{"formula": "fluorinated monoclinic HfO2(-111), with 18.3 F per nm²", "case": "ligand transfer F* + Si(CH3)4 → CH3* + SiF(CH3)3, which hands CH3 to a top Hf atom (originally bonded to 5 F and 3 O), 1.31 nm² cell", "xc": "transition-state theory on ωB97M-V//r²SCAN+rVV10", "remark": "r2SCAN+rVV10 missed its lab check on barriers; a higher saddle may lie on the way; other bonds change too; the products lie above the transition state; the starting site has a lower form; the surface is metastable, as it has a lower form", "log10(rate/s⁻¹) per free site, from the gas at 1 Torr and 150 °C": -12.6, "log10(rate/s⁻¹) per free site, from the gas at 1 Torr and 250 °C": -10.1, "log10(rate/s⁻¹) per free site, from the gas at 1 Torr and 350 °C": -8.3, "log10 of the rate coefficient in s⁻¹ for crossing the activation barrier from the adsorbed state, 150 °C": -6.4, "log10 of the rate coefficient in s⁻¹ for crossing the activation barrier from the adsorbed state, 250 °C": -3.1, "log10 of the rate coefficient in s⁻¹ for crossing the activation barrier from the adsorbed state, 350 °C": -0.8}
{"formula": "adsorbate-free Si(001)-(2×1) strained biaxially by −1.5% in the surface plane", "case": "reaction SiH3CH3(g) → SiH2CH3* + H* (dissociative adsorption) at the two atoms of one dimer (bare Si and bare Si), 2.29 nm² supercell", "xc": "transition-state theory on r²SCAN+rVV10", "remark": "this method missed its lab check on barriers", "log10(rate/s⁻¹) per free site from the gas at 1 Torr, 400 °C": 3.5, "log10(rate/s⁻¹) per free site from the gas at 1 Torr, 600 °C": 3.1, "log10(rate/s⁻¹) per free site from the gas at 1 Torr, 800 °C": 3.0, "log10(rate/s⁻¹) per free site from the gas at 1 Torr, 1000 °C": 2.9, "lg(k/s⁻¹), adsorbed state → TS, at 400 °C": 10.0, "lg(k/s⁻¹), adsorbed state → TS, at 600 °C": 10.4}
{"formula": "hydrogen-terminated Si(001)-2×1 surface", "case": "reaction SnCl4(g) + H* → SnCl3* + HCl(g) (exchange with a surface group; the two bonds swap partners) at a surface Ge atom next to Si, 2.36 nm² supercell", "xc": "transition-state theory on ωB97M-V//r²SCAN+rVV10 with a CCSD(T) cluster correction", "remark": "not checked against measurements; a lower path may exist", "log10(rate/s⁻¹) per free site from the gas at 1 Torr, 400 °C": -6.5, "log10(rate/s⁻¹) per free site from the gas at 1 Torr, 600 °C": -4.4, "log10(rate/s⁻¹) per free site from the gas at 1 Torr, 800 °C": -3.1, "log10(rate/s⁻¹) per free site from the gas at 1 Torr, 1000 °C": -2.2, "lg(k/s⁻¹), adsorbed state → TS, at 400 °C": 1.6, "lg(k/s⁻¹), adsorbed state → TS, at 600 °C": 4.3}
{"formula": "amorphous SiO2 with 4.1 OH per nm²", "case": "reaction O-H* + SiH3(NMe2) → O-SiH3* + HNMe2 (first ligand exchange), 1.45 nm² cell", "xc": "transition-state theory on RPBE//r²SCAN+rVV10", "remark": "r2SCAN+rVV10 missed its lab check on barriers; a lower path may exist; one patch of a glass that a learned potential made; the products lie above the transition state", "log10(rate/s⁻¹) per free site from the gas at 1 Torr, 300 °C": -1.8, "log10(rate/s⁻¹) per free site from the gas at 1 Torr, 400 °C": -1.6, "lg(k/s⁻¹), adsorbed state → TS, at 100 °C": 8.3, "lg(k/s⁻¹), adsorbed state → TS, at 200 °C": 9.0}
{"formula": "TiN(100) surface, no adsorbates or surface termination groups", "case": "reaction SiH4 → SiH3* + H* (dissociative adsorption), 1.16 nm² supercell", "xc": "transition-state theory on RPBE//r²SCAN+rVV10", "remark": "r2SCAN+rVV10 missed its lab check on barriers; its electronic state is in doubt", "log10(rate/s⁻¹) per free site from the gas at 1 Torr, 100 °C": -9.6, "log10(rate/s⁻¹) per free site from the gas at 1 Torr, 200 °C": -7.0, "log10(rate/s⁻¹) per free site from the gas at 1 Torr, 300 °C": -5.2, "log10(rate/s⁻¹) per free site from the gas at 1 Torr, 400 °C": -4.0}
{"formula": "Cl-terminated Ge(100)-(2×1) (one Cl per dimer atom)", "case": "etch step (*Ge)2(*GeCl)GeCl + NH3(g) → (*Ge)2(*GeCl)Ge(NH2) + HCl(g) (NH3 replacing Cl), cell area 1.28 nm²", "xc": "transition-state theory on rev-vdW-DF2//r²SCAN+rVV10", "remark": "r2SCAN+rVV10 missed its lab check on barriers; the products lie above the transition state; the saddle may be that of another motion", "log10(r/s⁻¹) for barrier crossing per vacant site from the gas at 1 Torr and 25 °C": -5.1, "log10(r/s⁻¹) for barrier crossing per vacant site from the gas at 1 Torr and 250 °C": -2.2, "log10(r/s⁻¹) for barrier crossing per vacant site from the gas at 1 Torr and 600 °C": -0.5, "log₁₀[k(25 °C)/s⁻¹] for reaction from the adsorbed complex": -0.9, "log₁₀[k(250 °C)/s⁻¹] for reaction from the adsorbed complex": 4.7, "log₁₀[k(600 °C)/s⁻¹] for reaction from the adsorbed complex": 7.7}
{"formula": "InP(100)-(2×2), ending in P dimers with one H each", "case": "etch step *PH + HBr(g) → Br (on 2 In) + *PH-H (HBr splitting its H-Br bond), 1.39 nm² cell", "xc": "transition-state theory on RPBE//r²SCAN+rVV10", "remark": "not checked against measurements", "log10(rate/s⁻¹) per free site, from the gas at 1 Torr and 25 °C": -6.0, "log10(rate/s⁻¹) per free site, from the gas at 1 Torr and 250 °C": -2.2, "log10(rate/s⁻¹) per free site, from the gas at 1 Torr and 600 °C": 0.0}
{"formula": "uncovered (010) face of NiSi in the Pnma axis convention where b is the smallest lattice constant", "case": "etch step CHF3(g) → CHF2 (on 1 Si) + F (on 1 Si) (CHF3 breaking its C-F bond), 1.13 nm² supercell", "xc": "transition-state theory on rev-vdW-DF2//r²SCAN+rVV10", "remark": "not checked against measurements; a structure isn't fully relaxed; the surface is metastable, as it has a lower form", "log10(rate/s⁻¹) per free site, from the gas at 1 Torr and 25 °C": -7.6, "log10(rate/s⁻¹) per free site, from the gas at 1 Torr and 250 °C": -3.3, "log10(rate/s⁻¹) per free site, from the gas at 1 Torr and 600 °C": -0.8, "log10 of the rate coefficient in s⁻¹ for crossing the activation barrier from the adsorbed state, 25 °C": 0.4, "log10 of the rate coefficient in s⁻¹ for crossing the activation barrier from the adsorbed state, 250 °C": 5.4}
{"formula": "clean Si(001)-(2×1) surface with one P substituted just below the reaction site", "case": "reaction Si2H6(g) → Si2H5* + H* (dissociative adsorption) at the two atoms of one dimer (bare Si and bare Si), 2.36 nm² supercell", "xc": "transition-state theory on HSE06-D3(BJ)//r²SCAN+rVV10", "remark": "r2SCAN+rVV10 missed its lab check on barriers; its electronic state is in doubt", "log10(rate/s⁻¹) per free site from the gas at 1 Torr, 400 °C": 4.4, "log10(rate/s⁻¹) per free site from the gas at 1 Torr, 600 °C": 4.0, "log10(rate/s⁻¹) per free site from the gas at 1 Torr, 800 °C": 3.7, "log10(rate/s⁻¹) per free site from the gas at 1 Torr, 1000 °C": 3.6, "lg(k/s⁻¹), adsorbed state → TS, at 400 °C": 9.4, "lg(k/s⁻¹), adsorbed state → TS, at 600 °C": 10.2}
{"formula": "otherwise H-terminated GaN(0001)", "case": "reaction NH3(g) + CH3* → NH2* + CH4(g) (exchange with a surface group; the molecule's H atom bonds to the surface group's C atom, and the rest of the molecule stays on the surface) at a surface B atom next to Ga, 75% H coverage of the top-layer atoms, H bonded to a neighbouring Ga, lateral cell area 1.05 nm²", "xc": "transition-state theory on HSE06-D3(BJ)//r²SCAN+rVV10", "remark": "not checked against measurements", "log10(rate/s⁻¹) per free site from the gas at 1 Torr, 700 °C": 1.9, "log10(rate/s⁻¹) per free site from the gas at 1 Torr, 900 °C": 2.1, "log10(rate/s⁻¹) per free site from the gas at 1 Torr, 1100 °C": 2.3, "lg(k/s⁻¹), adsorbed state → TS, at 700 °C": 3.2, "lg(k/s⁻¹), adsorbed state → TS, at 900 °C": 4.9, "lg(k/s⁻¹), adsorbed state → TS, at 1100 °C": 6.1}
{"formula": "bare Rh(111)", "case": "etch step SF6(g) → 3 F (each on 1 Rh) + SF3 (near the surface, with no covalent bond to it), where the SF3 is held as a cation (SF6 breaking its S-F bond), 0.99 nm² cell", "xc": "transition-state theory on r²SCAN+rVV10", "remark": "not checked against measurements; r2SCAN+rVV10's magnetism here may be an artefact", "log10(rate/s⁻¹) per free site, from the gas at 1 Torr and 25 °C": 1.6, "log10(rate/s⁻¹) per free site, from the gas at 1 Torr and 250 °C": 2.8, "log10(rate/s⁻¹) per free site, from the gas at 1 Torr and 600 °C": 3.7, "log10 of the rate coefficient in s⁻¹ for crossing the activation barrier from the adsorbed state, 25 °C": 6.9, "log10 of the rate coefficient in s⁻¹ for crossing the activation barrier from the adsorbed state, 250 °C": 10.0, "log10 of the rate coefficient in s⁻¹ for crossing the activation barrier from the adsorbed state, 600 °C": 11.7}
{"formula": "otherwise H-saturated 4H-SiC(112̄0)", "case": "reaction H(g) + Cl* → HCl(g) (abstraction by a radical) at a surface Si atom, H on an adjacent C, 1.07 nm² surface cell", "xc": "transition-state theory on RPBE//r²SCAN+rVV10", "remark": "r2SCAN+rVV10 missed its lab check on barriers", "log10(rate/s⁻¹) per free site from the gas at 1 Torr, 1100 °C": 4.2, "log10(rate/s⁻¹) per free site from the gas at 1 Torr, 1350 °C": 4.4, "log10(rate/s⁻¹) per free site from the gas at 1 Torr, 1600 °C": 4.6}
{"formula": "β-Si₃N₄(0001), surface coverage 6.0 NH₂ nm⁻² and 6.0 NH nm⁻²", "case": "reaction N-SiH(NMe2)2* + NH3 → N-SiH(NH2)(NMe2)* + HNMe2 (co-reactant's ligand exchange; following N-H* + SiH(NMe2)3 → N-SiH(NMe2)2* + HNMe2; the grafted Si is bonded to one NH of the surface), 1.50 nm² supercell", "xc": "transition-state theory on r²SCAN+rVV10", "remark": "this method missed its lab check on barriers", "log10(rate/s⁻¹) per free site from the gas at 1 Torr, 100 °C": -15.0, "log10(rate/s⁻¹) per free site from the gas at 1 Torr, 200 °C": -11.5, "log10(rate/s⁻¹) per free site from the gas at 1 Torr, 300 °C": -9.3, "log10(rate/s⁻¹) per free site from the gas at 1 Torr, 400 °C": -7.7, "lg(k/s⁻¹), adsorbed state → TS, at 100 °C": -9.5, "lg(k/s⁻¹), adsorbed state → TS, at 200 °C": -5.2}
{"formula": "otherwise H-covered Si0.75Ge0.25(001)-2×1, strained to the lattice of Si (−1.0%)", "case": "reaction SiH2Cl2(g) → SiH2Cl* + Cl* (dissociative adsorption) at the two atoms of one dimer (bare Ge and bare Ge), 2.36 nm² cell", "xc": "transition-state theory on r²SCAN+rVV10", "remark": "this method missed its lab check on barriers; one random arrangement of the alloy", "log10(rate/s⁻¹) per free site from the gas at 1 Torr, 400 °C": 1.4, "log10(rate/s⁻¹) per free site from the gas at 1 Torr, 600 °C": 1.5, "log10(rate/s⁻¹) per free site from the gas at 1 Torr, 800 °C": 1.5, "log10(rate/s⁻¹) per free site from the gas at 1 Torr, 1000 °C": 1.6, "lg(k/s⁻¹), adsorbed state → TS, at 400 °C": 9.5, "lg(k/s⁻¹), adsorbed state → TS, at 600 °C": 10.0}
{"formula": "clean GaAs(001)-β2(2×4)", "case": "reaction PH3(g) → PH2* + H* (dissociative adsorption; PH2 goes to the Ga atom and H to the As atom) at a threefold atom at the trench's edge and the dimer atom that it bears (bare Ga and bare As), 2.55 nm² cell", "xc": "transition-state theory on ωB97M-V//r²SCAN+rVV10", "remark": "r2SCAN+rVV10 missed its lab check on barriers", "log10(rate/s⁻¹) per free site from the gas at 1 Torr, 400 °C": -3.1, "log10(rate/s⁻¹) per free site from the gas at 1 Torr, 550 °C": -2.0, "log10(rate/s⁻¹) per free site from the gas at 1 Torr, 700 °C": -1.2, "lg(k/s⁻¹), adsorbed state → TS, at 400 °C": 1.7, "lg(k/s⁻¹), adsorbed state → TS, at 550 °C": 3.6, "lg(k/s⁻¹), adsorbed state → TS, at 700 °C": 5.0}
{"formula": "hydroxyl-terminated α-Al₂O₃(0001), 15.3 bridging OH per nm²", "case": "reaction O-AlMe2* + H2O → O-AlMe(OH)* + CH4 (co-reactant's ligand exchange; following O-H* + AlMe3 → O-AlMe2* + CH4; the grafted Al is bonded to one O and one OH of the surface), 1.37 nm² supercell", "xc": "transition-state theory on HSE06-D3(BJ)//r²SCAN+rVV10", "remark": "r2SCAN+rVV10 missed its lab check on barriers", "log10(rate/s⁻¹) per free site from the gas at 1 Torr, 100 °C": 2.3, "log10(rate/s⁻¹) per free site from the gas at 1 Torr, 200 °C": 2.1, "log10(rate/s⁻¹) per free site from the gas at 1 Torr, 300 °C": 2.0, "log10(rate/s⁻¹) per free site from the gas at 1 Torr, 400 °C": 2.0, "lg(k/s⁻¹), adsorbed state → TS, at 100 °C": 4.4, "lg(k/s⁻¹), adsorbed state → TS, at 200 °C": 5.9}